Simulation summary

Al2PAs in R3m, +2.25% biaxial strain in the (0001) plane, other dimensions held
functional: r2SCAN
mean nearest-neighbor separation: 2.422 Å
minimum first-shell distance around P: 2.388 Å
longest P bond length in the first coordination shell: 2.441 Å

ZrS2 in Fd-3m, on the lattice of TiS2
functional: r2SCAN
mean nearest-neighbor separation: 2.507 Å
average distance from the Zr site to its 6 nearest neighbors: 2.507 Å

tetragonal Ge2 Pb1 in I4_1/amd, with the lattice vectors of SnGe2
functional: r2SCAN
mean nearest-neighbor separation: 2.535 Å
average distance from the Pb site to its 4 nearest neighbors: 2.655 Å

LaRh2Si2C in I4/mmm, on the lattice of LaRh2Si2N
functional: r2SCAN
mean nearest-neighbor separation: 2.131 Å
average distance from the C site to its 2 nearest neighbors: 1.759 Å

trigonal Hg6 Se5 Te1 in P3m1, with the lattice vectors of Cd6Se5Te
functional: r2SCAN
mean nearest-neighbor separation: 2.673 Å
average distance from the Hg site to its 4 nearest neighbors: 2.689 Å

GeRu2O6 in P-31m, on the lattice of PbRu2O6
functional: r2SCAN
mean nearest-neighbor separation: 2.007 Å
average distance from the Ge site to its 6 nearest neighbors: 2.456 Å

trigonal K1 Rb1 S1 Se1 in P3m1, with the lattice vectors of CsKSeS
functional: HSE06
mean nearest-neighbor separation: 2.860 Å
average distance from the Rb site to its 6 nearest neighbors: 3.679 Å

hexagonal Ga1 In1 O7 Zn4 in P6_3/mmc, +2.4% biaxial strain in (0001), no Poisson relaxation
functional: r2SCAN
mean nearest-neighbor separation: 1.992 Å
minimum first-shell distance around Zn: 1.980 Å
longest Zn bond length in the first coordination shell: 2.031 Å

rhombohedral Ba1 Bi2 Se4 in R-3m, with the lattice vectors of BaBi2S4
functional: r²SCAN+rVV10
mean nearest-neighbor separation: 2.931 Å
average distance from the Se site to its first coordination shell: 2.999 Å

tetragonal Al1 Ge1 Mn2 in I4mm, with the lattice vectors of Mn2GaGe
functional: r2SCAN
remark: doubtful: the cells may be in different spin or electronic states, so their differences needn't come from the stated change
mean nearest-neighbor separation: 2.519 Å
average distance from the Al site to its 10 nearest neighbors: 2.774 Å

tetragonal Ga1 Ni1 Pt2 in P4/mmm, +2.25% shear deformation between [001] and [100]
functional: r2SCAN
mean nearest-neighbor separation: 2.631 Å
minimum first-shell distance around Ni: 2.631 Å
longest Ni bond length in the first coordination shell: 2.755 Å

rutile zinc difluoride in P4_2/mnm
functional: PBEsol
remark: doubtful
mean nearest-neighbor separation: 2.028 Å

monoclinic Cd1 Mg2 S3 in Cc, with the lattice vectors of Mg2ZnS3
functional: r2SCAN
mean nearest-neighbor separation: 2.394 Å
average distance from the Cd site to its 4 nearest neighbors: 2.483 Å

NbFe2In in Fm-3m, +2% biaxial strain in the (110) plane, other dimensions held
functional: HSE06
mean nearest-neighbor separation: 2.643 Å
minimum first-shell distance around Nb: 2.641 Å
longest Nb bond length in the first coordination shell: 2.684 Å

monoclinic Ti4 W1 in C2/m, with the lattice vectors of WMo4
functional: r2SCAN
mean nearest-neighbor separation: 2.655 Å
average distance from the Ti site to its 8 nearest neighbors: 2.761 Å

tetragonal Hf2 O7 Ra2 Sr1 in I4/mmm, with the lattice vectors of Ba2SrHf2O7
functional: HSE06
mean nearest-neighbor separation: 2.234 Å
average distance from the Ra site to its 9 nearest neighbors: 2.896 Å

tetragonal Al1 La3 Y2 in P4/mmm, with the lattice vectors of MgLa3Y2
functional: PBEsol
mean nearest-neighbor separation: 3.427 Å
average distance from the Al site to its 12 nearest neighbors: 3.379 Å

Ba3In2O6 in I4/mmm, +4.5% shear strain between [110] and [001]
functional: HSE06
mean nearest-neighbor separation: 2.243 Å
minimum first-shell distance around Ba: 2.558 Å
longest Ba bond length in the first coordination shell: 2.811 Å

Cu in Fm-3m, +1.8% shear strain between [001] and [110]
functional: r2SCAN
mean nearest-neighbor separation: 2.514 Å
minimum first-shell distance around Cu: 2.514 Å
longest Cu bond length in the first coordination shell: 2.546 Å

rhombohedral Bi1 I6 In1 Rb2 in R-3, with the lattice vectors of Cs2InBiI6
functional: r2SCAN
mean nearest-neighbor separation: 3.260 Å
average distance from the Rb site to its 9 nearest neighbors: 4.198 Å

trigonal Cd1 O3 Sr2 in P-3m1, with the lattice vectors of Ca2CdO3
functional: r2SCAN
mean nearest-neighbor separation: 2.368 Å
average distance from the Sr site to its 6 nearest neighbors: 2.426 Å

trigonal C1 N4 Ti2 in P-3m1, with the lattice vectors of Hf2CN4
functional: r2SCAN
mean nearest-neighbor separation: 1.696 Å
average distance from the Ti site to its 4 nearest neighbors: 2.058 Å

AgCuAl2 in Cmme, on the lattice of IrCuAl2
functional: r2SCAN
mean nearest-neighbor separation: 2.525 Å
average distance from the Ag site to its 14 nearest neighbors: 2.785 Å

tetragonal Ba1 Li1 N1 in P4_2/mmc, with the lattice vectors of LiSrN
functional: r2SCAN
mean nearest-neighbor separation: 2.187 Å
average distance from the Ba site to its 4 nearest neighbors: 2.637 Å